## GaFe5 (space group P-3m1)
PET-OMat-S (machine-learned potential) results
K0: 132 GPa